First-principles data

r²SCAN+rVV10 gives Ge(111), with one H on each top Ge atom, after adsorbing 7.2 O per nm² (1.25 nm² cell) (remark: from a provisional projection) a mean ICOHP of the intact back bonds to Ge before the modification (surface Ge bonded to 1 O of the added atoms) of -5.29 eV and a mean ICOHP of the intact back bonds to Ge after the modification (surface Ge bonded to 1 O of the added atoms) of -5.38 eV.
RPBE on r²SCAN geometries gives an additional boron atom in the amorphous Ni$_{50}$Zr$_{50}$ matrix (geometry-optimized from the largest cavities, site average) (remark: not checked against measurements; a learned potential made the glass) a solution energy (against bulk B) of -0.87 eV and a solution energy at the easiest hop's saddle (against bulk B) of -0.03 eV.